Formula  Symmetry  Case  Method  Remark  Result
amorphous Ga-Zn oxide (Ga:Zn = 1:1)  -  O atom (bonded to 2 Ga and 2 Zn; to 2 Ga and 1 Zn without the defect; 2.66 Å from the defect) at an O vacancy holding two H (charge 0; as two H on metals; the missing O was bonded to 2 Ga and 1 Zn; nearest metals Ga at 1.8 Å, Ga at 2.1 Å, Zn at 2.1 Å, Ga at 3.5 Å and Zn at 3.7 Å)  r²SCAN  such values missed their lab check; a learned potential made the glass; the sign means little, as η is near 1  NQCC C_Q for ¹⁷O 2.73 MHz; EFG asymmetry parameter η 0.91
reaction MoCp(CO)2(NO)* + O* → Mo(cyclo[CCHCHCHCH])(CO)2(NO)* + OH* on Mo(321) precovered with 10.8 O per nm²  -  1.67 nm² cell  RPBE//rev-vdW-DF2  -  E_a relative to separately adsorbed reactants 2.64 eV
Zr-site co-substituted BaZrO₃ perovskite (1 Mg + 2 Ta, 8-f.u. cell)  -  lowest arrangement found, stress-free, space group P4/m, pseudocubic axes a ≤ b ≤ c  GGA-PBEsol  the same calculation in PBEsol on the r2SCAN+rVV10 structure missed its lab check  ε_∞ along a 4.90; clamped-ion permittivity along the b axis 4.89; optical permittivity ε_∞ along c 4.89
aqueous cleavage of the Si-O bond of SiF-O at a corner of the cube Si8O12, whose other corners bear H (a cluster model of SiO2) by OH⁻  -  3 further explicit waters, etchant at 1 mol/L, associative path  ωB97M-V/C-PCM//B3LYP-D4  this method missed its lab check; the change with temperature is unreliable  log10 of the Eyring rate constant per bond (s⁻¹) at 80 °C and 1 M etchant 3.0
the gas-phase silylation Sc(Me-amd)Cp2 + SiH4 → Sc(SiH3)Cp2 + HMe-amd  -  HMe-amd: N,N'-dimethylacetamidine, Me-amd: N,N'-dimethylacetamidinate  ωB97X-D3(BJ)  -  length of the reacting Sc–N bond in the first reactant 2.18 Å; BO_Mayer(Sc–N) of the reacting bond in reactant 1 1.16; q_Hirshfeld(Sc) in the first reactant 0.42 e; internuclear distance of the reacting H–Si bond in the second reactant 1.48 Å; Mayer bond order of the reacting H-Si bond in the second reactant 0.96
gas-phase ion-pair formation e⁻ + Ge(MeCp)2 → Ge(MeCp)⁺ + MeCp⁻ + e⁻  -  -  r2SCAN-D4//ωB97X-D3(BJ)  not checked against measurements  thermochemical threshold E_th(0 K) 6.02 eV
reactant complex of the gas-phase oxidative addition TaHCp2 + SiH4 → TaH2(SiH3)Cp2  -  triplet  ωB97X-D3(BJ)  -  silicon–hydrogen distance for the bond that the reaction cleaves 1.48 Å; Mayer bond index of the Si-H bond that the reaction cleaves 0.92; d(Ta–Si) for the bond formed by the reaction 3.97 Å; Mayer bond order of the new Ta–Si bond made by the reaction 0.06; d(Ta–H) for the bond formed by the reaction 3.38 Å; Mayer bond order of the new Ta–H bond made by the reaction 0.02
bare amorphous Al2O3  -  Cl atom (bonded to Si, and to Al of the surface) of intact adsorbed SiH2Cl2, coverage 0.90 per nm²  r2SCAN ΔSCF on r2SCAN+rVV10 geometries  not checked against measurements; one small patch, and a learned potential made the glass; at best metastable, as a reacted form is lower  Cl 2p3/2 core-electron binding energy shift (ΔCEBE) relative to Cl bound to Si in an isolated SiH₂Cl₂ molecule 0.37 eV; Cl 2p3/2 CLS in the initial-state approximation, relative to Cl bonded to Si in isolated SiH₂Cl₂ molecules 1.46 eV; Cl 2p3/2 core-level shift minus its initial-state part, relative to Cl bonded to Si in gas-phase SiH₂Cl₂ -1.09 eV
Cl_O-doped TiO₂ anatase (I41/amd) at 3.12% O-site occupancy (1.8×10^21 cm^-3)  -  periodic array of neutral dopants, at the undoped r2SCAN lattice, site symmetry m, no spin-orbit coupling  TASK on r2SCAN geometries  the same calculation in HSE06 missed its lab check  optical effective mass of the undoped host in the rigid-band approximation at the same electron concentration 1.13 m₀; unscreened plasma energy E_p for an equal density of conduction electrons in the frozen band structure of the undoped crystal 1.50 eV
magnesium on the gallium site near the interface of Si₃N₄ on polar-face GaN  -  5.9 Å into the GaN from interface 1, the Ga face, (0001), of GaN against Si3N4  HISS  one site in one model; shallow levels aren't counted  equilibrium defect charge state across the full band gap of GaN -1 e
a-In–Ga–Zn–O with cation ratio In:Ga:Zn = 2:1:3  -  In atom (neighbours O at 2.10, 2.13, 2.15, 2.17 and 2.21 Å; nearest metal In at 3.20 Å; 4.49 Å from the defect) at an O vacancy with one H 2.9 Å away (charge 0; as H on metal; the missing O was bonded to 3 In; the metals nearest to the vacant site are In at 2.1 Å, In at 2.5 Å, In at 2.6 Å, Ga at 2.7 Å and Ga at 3.1 Å)  r²SCAN  a learned potential made the glass; the structure isn't a minimum in HSE06; it may ionize in a larger cell; this form is never the stable one in HSE06  s-orbital spin population in the atom's PAW sphere 0.005 electrons; p-projected spin density integrated over the atomic PAW sphere 0.000 electrons; spin-up minus spin-down d occupation in the atom's PAW sphere 0.001 electrons
RuAl  Pm3̄m, No. 221  vacancy-mediated migration of In, on Ru's site, paired with a vacancy of Ru  RPBE on r2SCAN geometries  not checked against measurements; an upper bound; activation energies built on it missed their lab check  migration barrier in all three dimensions 2.25 eV; maximum saddle-point energy of the dopant-moving jumps, with the lowest dopant–vacancy pair as zero 1.77 eV
single iron adatom at the B-type step edge, with its triangular microfacet, on palladium (111)  -  -  transition-state theory on PBEsol  the same calculation in r2SCAN+rVV10 missed its lab check on barriers; the adatom is metastable, as it's lower once it enters or rearranges the surface; the prefactor is assumed, and may be tenfold off  k_ex,down per path (T = 25 °C) 4.7e+10 s⁻¹; k_ex,down per path (T = 100 °C) 1.1e+11 s⁻¹
Pca2₁ HfO₂ with Al on 3.12% and P on 3.12% of the cation sites  -  stress-free, one quasi-random Hf30AlPO64 cell, single domain, axis 1 the long one and 3 along the polarization as counted from fluorite  r2SCAN+rVV10  not checked against measurements; a more distorted form of the stress-free polar phase is lower  elastic constant C11 337 GPa; elastic constant C22 374 GPa; elastic constant C33 382 GPa; elastic constant C23 132 GPa; elastic constant C13 106 GPa; elastic constant C12 128 GPa
phenol adsorbed on Si(111), with one H on each top Si atom  -  coverage 0.87 per nm², intact  r2SCAN+rVV10  -  adsorption-induced deformation energy of the surface 0.01 eV; adsorbate distortion energy 0.00 eV; interaction energy between the distorted adsorbate and distorted surface -0.38 eV; E_ads,nl (nonlocal dispersion part of the adsorption energy) -0.26 eV
free-standing (001) slab of tetragonal (P42/nmc) HfO₂ with 8 cation layers  -  indexed on a 3.6 × 3.6 × 5.2 Å cell, with 2 × (O replaced by 2 F) on each face per 25 Å² cell  r2SCAN+rVV10  not checked against measurements; it may have no barrier to the lower form; only metastable  cation interlayer relaxation Δd_1,2 vs. bulk (counted from the surface inward, top and bottom averaged) 7.5 %; cation interlayer relaxation Δd_2,3 vs. bulk (counted from the surface inward, top and bottom averaged) -1.1 %; cation interlayer relaxation Δd_3,4 vs. bulk (counted from the surface inward, top and bottom averaged) -0.7 %; cation interlayer relaxation Δd_4,5 vs. bulk (counted from the surface inward, top and bottom averaged) -0.5 %
In-Zn-O in the amorphous phase (In:Zn at. ratio 2:1)  -  O atom (bonded to 1 In and 2 Zn at 1.94 to 2.08 Å), defect-free, quenched sample 7  r²SCAN  such values missed their lab check; a learned potential made the glass  NQCC C_Q for ¹⁷O 6.28 MHz; EFG asymmetry parameter η 0.03
bixbyite In₂O₃  -  substitutional Mg on the In site, on the In site with 6 O neighbours at a mean 2.19 Å, net spin 1 μB at charge 0 and 0 μB at charge -1, in a metastable form at charge -1  DD-r2SCAN  the same atoms are lower as another defect; from an extrapolated curve; such barriers missed their lab check, and real ones can be far lower  non-radiative electron-capture barrier by Marcus theory, starting from charge state 0 0.19 eV
W₂C  P3̄1m, No. 162  Mg dissolved, rich limits set by the pure elements or spontaneous vacancies, ignoring other compounds  RPBE on r2SCAN geometries  not checked against measurements  activation energy for interstitial diffusion at equilibrium under W-rich conditions, referenced to the most stable site 6.66 eV; activation energy for interstitial diffusion at equilibrium under C-rich conditions, referenced to the most stable site 6.72 eV
h-BN  -  vacancy-H pair (V_N–Hᵢ), at the measured lattice, charge 0, atom: B with 2 N at 1.44 to 1.51 Å, 1.3 Å from the defect  HSE06 ΔSCF on r2SCAN geometries  such values missed their lab check, which had only other elements  B 1s core-level binding energy shift from the defect-free crystal -0.02 eV
a-In–Ga–Zn–O with cation ratio In:Ga:Zn = 2:1:1  -  Ga atom (neighbours O at 1.79, 1.86, 1.87 and 1.92 Å; nearest metal In at 3.02 Å; 3.35 Å from the defect) at interstitial H (charge +1; as a hydroxyl; nearest metals Ga at 2.4 Å, Ga at 2.6 Å, Ga at 2.8 Å, In at 3.1 Å and Zn at 3.1 Å)  HSE06 ΔSCF on r2SCAN geometries  not checked against measurements; a learned potential made the glass; without the cell's charged background, about 0.2 eV higher per unit of positive charge  ΔE_B(Ga 2p) with respect to the pristine-film Ga average 0.10 eV
AlN  -  C-Ti pair (C_N–Ti_Al), charge +1, spin 1/2, about C3v symmetry, nucleus: Al with 4 N at 1.89 to 1.90 Å, 4.32 Å from the atom with the most spin, mean of 6 alike  PBEsol on HSE06 geometries  -  site spin magnetisation (Voronoi-cell integration) 0.002 electrons
hydroxyl-covered anatase TiO₂(001) with a terminal OH density of 4.7 × 10¹⁴ cm⁻²  -  C atom (bonded to 2 H and 2 C; one of 2 alike) of intact adsorbed BuOH, coverage 0.78 per nm²  HSE06 ΔSCF on r2SCAN+rVV10 geometries  the real surface's full reconstruction is left out  binding energy E_b of the carbon 1s level with respect to the vacuum level of the surface without adsorbates (calibrated to one measured line) 290.39 eV
(101) surface of α-cristobalite SiO₂ with 4.9 Q³ silanols/nm²  -  band of the C-O stretch of CO bonded to Ru (the higher in wavenumber of 2 such; one mode per cell) at the reacting site after the step O-Ru(C5H5)(CO)2* + H2O → O-Ru(OH)(CO)2* + CpH (earlier: RuCpEt(CO)2 binds at O-H and loses Et as C2H6), 1.6 nm² cell  rev-vdW-DF2  such values missed their lab check in r2SCAN+rVV10; the product may have lower forms  harmonic frequency 2077 cm-1
SiO₂ on strained Si₀.₅Ge₀.₅(001) lattice-matched in plane to Si  -  Si dangling bond (backed by two Si and one Ge, a centre of the Pb family) (charge 0; spin moment 1 μB; 0.9 Å into the Si0.5Ge0.5 from the interface; nearest its centre are Si at 0.0 Å, Si at 2.3 Å and Si at 2.3 Å) in a stack  PBEsol on HSE06 geometries  atoms' shifts narrowly missed their lab check; one small model of the interface; the alloy is an ordered stand-in  defect-induced Si 2p core-level binding-energy shift without final-state effects, for an individual atom 0.0 Å from the defect centre 0.02 eV; defect-induced Si 2p core-level binding energy shift (initial-state approximation, mean of 2 atoms at 2.3 Å from the defect centre) 0.00 eV; defect-induced Ge 2p core-level binding-energy shift without final-state effects, for an individual atom 2.4 Å from the defect centre -0.03 eV; defect-induced O 1s core-level binding-energy shift without final-state effects, for an individual atom 3.1 Å from the defect centre -0.03 eV; defect-induced O 1s core-level binding-energy shift without final-state effects, for an individual atom 3.5 Å from the defect centre -0.01 eV; defect-induced O 1s core-level binding-energy shift without final-state effects, for an individual atom 3.7 Å from the defect centre 0.00 eV
polar orthorhombic (Pca21) HfO2 with Ti on 12.5% of the cation sites  -  (001) film at 0% biaxial strain, one quasi-random Hf28Ti4O64 cell, uniform polarization reversal with oxygen crossing the cation planes, through Pbcm  r2SCAN+rVV10  -  V‡ per cation site 31.90 Å^3; calculated electronic band gap (at the transition state) 3.43 eV
zinc-blende GaAs  F-43m  B on Ga's site next to Mg on Ga's site, charge -1, atom: As with 1 B at 2.13 Å, 2 Ga at 2.46 Å and 1 Mg at 2.56 Å, 2.1 Å from the defect  HSE06 ΔSCF on r2SCAN geometries  such values missed their lab check; one k-point can split like atoms by about 0.3 eV  As 3d core-level binding energy shift from the defect-free crystal -0.44 eV
elementary step CHCHCO* + * → C₂H₂* + CO* on Ir(100)  -  -  optB88-vdW//rev-vdW-DF2  not checked against measurements  reaction energy with each species adsorbed separately -1.53 eV
HI on Al-terminated D0₂₃-ZrAl₃(110)  -  -  r2SCAN+rVV10//rev-vdW-DF2  the same calculation in rev-vdW-DF2 missed its lab check; some starts fell apart, so it may be short-lived  binding energy to the surface (negative if bound) -0.36 eV
the aqueous cleavage of the Si-O bond of SiF3-OH by water (helped by H3PO4)  -  3 further explicit waters, etchant at 1 mol/L, an alternative to the lowest path found, associative path  PBE0-D3(BJ)/SMD//B3LYP-D4  this method missed its lab check; a structure keeps a stray imaginary mode  activation free energy at 25 °C (largest rise from the reactants or any earlier minimum) 42.0 kJ mol⁻¹
MgAl2O4 spinel  Fd-3m  Ta on Mg's site  HSE  -  most positive stable charge 3 e
single Ag adatom on Cu(110) with both in-plane lattice constants reduced by 1.5%  -  -  r2SCAN+rVV10  -  energy change on swapping places with a surface atom 0.233 eV